compound & symmetry & theory & result \\
\hline
FrSnS$_3$ & P-1, no. 2 & r2SCAN+rVV10 & effective mass m$_n$* for electrons 20° away from the c axis 0.48 m_e; electron effective mass at 10° from the a axis 1.1 m_e; m$_e$* at 13° from the (010) plane normal 4.2 m_e \\
Pb$_2$VF$_8$ & C2/m, no. 12 & r2SCAN+U & electron effective mass m$_e$* along the c direction 15 m_e \\
CsYCd$_2$Br$_8$ & C2/m, no. 12 & r2SCAN+rVV10 & b-axis electron effective mass 0.44 m_e; electron effective mass at 10° from the a axis 0.68 m_e; electron effective mass at 10° from c* 0.80 m_e \\
Li$_3$ErY$_2$Se$_6$ & C2/m, no. 12 & r2SCAN meta-GGA & electron effective mass along a 0.42 m_e; b-axis electron effective mass 0.43 m_e; effective electron mass along c* 0.56 m_e \\
CoMn5(PO4)6 & P1 & r2SCAN+U & m$_e$* along [1−10] 1.6 m_e; effective mass of electrons at an angle of 2° to [110] 2.2 m_e \\
K$_2$TeClF$_5$ & P2$_1$/c, no. 14 & r2SCAN meta-GGA & electron effective mass along a 1.3 m_e; b-axis electron effective mass 3.0 m_e; effective electron mass along c* 9.8 m_e \\
RbCaMnCl$_6$ & C2, no. 5 & r2SCAN+U+rVV10 & effective mass of electrons at an angle of 3° to [101] 7.5 m_e; b-axis electron effective mass 11 m_e \\
LaCuMgTe$_3$ & P2$_1$/m, no. 11 & r2SCAN+rVV10 & electron effective mass at 4° from the a axis 0.28 m_e; b-axis electron effective mass 0.42 m_e; electron effective mass at 4° from c* 1.1 m_e \\
PbAc$_2$S$_4$ & I-42d, no. 122 & r2SCAN+rVV10 & electron eff. mass (ab plane) 0.69 m_e; electron effective mass m$_e$* along the c direction 0.27 m_e \\
AgCoScCl6 & P-31c & r2SCAN+U & electron eff. mass (ab plane) 30 m_e \\
C14H12CdN4O5S2 & C2/c & r2SCAN+rVV10 & effective electron mass along c* 9.9 m_e; b-axis electron effective mass 19 m_e; electron effective mass along a 24 m_e \\
YZnF$_5$ & C2/c, no. 15 & r2SCAN meta-GGA & electron effective mass perpendicular to the bc plane 0.57 m_e; electron effective mass m$_e$* along the c direction 0.60 m_e; b-axis electron effective mass 0.60 m_e \\
YIn3S6 & P21/m & r2SCAN meta-GGA & effective mass of electrons at an angle of 10° to [10−1] 0.21 m_e; b-axis electron effective mass 0.22 m_e; effective mass of electrons at an angle of 8° to [101] 0.31 m_e \\
BaW(PO$_4$)$_2$ & C2/m, no. 12 & r2SCAN+U & electron effective mass along a 6.6 m_e; b-axis electron effective mass 16 m_e \\
C$_8$H$_{15}$ClN$_2$O & P-1, no. 2 & r2SCAN+rVV10 & effective mass of electrons at an angle of 4° to [111] 4.2 m_e; effective mass of electrons at an angle of 17° to [10−1] 5.7 m_e; effective mass of electrons at an angle of 15° to [1−10] 17 m_e \\
Mg$_2$CdTeSe$_2$ & Cmc2$_1$, no. 36 & r2SCAN+rVV10 & electron effective mass m$_e$* along the c direction 0.19 m_e; electron effective mass along a 0.19 m_e; b-axis electron effective mass 0.20 m_e \\
Cs2RbInAs2 & Ibam & r2SCAN+rVV10 & electron effective mass along a 0.17 m_e; electron effective mass m$_e$* along the c direction 0.19 m_e; b-axis electron effective mass 0.23 m_e \\
Lu$_3$(SeO$_3$)$_4$F & P6$_3$, no. 173 & r2SCAN meta-GGA & electron eff. mass (ab plane) 6.8 m_e; electron effective mass m$_e$* along the c direction 6.8 m_e \\
BaPdO$_2$ & Cmcm, no. 63 & r2SCAN meta-GGA & electron effective mass m$_e$* along the c direction 0.90 m_e; electron effective mass along a 3.4 m_e; b-axis electron effective mass 21 m_e \\
Ba$_2$PbB$_6$O$_{12}$ & R-3, no. 148 & r2SCAN meta-GGA & electron eff. mass (ab plane) 1.5 m_e; electron effective mass m$_e$* along the c direction 1.3 m_e \\
C$_4$H$_{14}$CdCl$_4$N$_2$ & P2$_1$/c, no. 14 & r2SCAN+rVV10 & effective mass m$_n$* for electrons 6° away from the c axis 0.60 m_e; b-axis electron effective mass 0.64 m_e; conduction-band effective mass 6° off the bc-plane normal 2.4 m_e \\
C14H10N6O4Zn & Cc & r2SCAN+rVV10 & b-axis electron effective mass 7.9 m_e; electron effective mass at 4° from the a axis 12 m_e \\
C$_{22}$H$_{28}$K$_2$O$_{14}$ & P-1, no. 2 & r2SCAN+rVV10 & electron effective mass at 2° from the a axis 2.4 m_e; effective electron mass along a direction 6° from [010] 30 m_e \\
V$_2$MoSe$_4$S$_2$ & P3m1, no. 156 & r2SCAN+rVV10 & electron eff. mass (ab plane) 0.66 m_e \\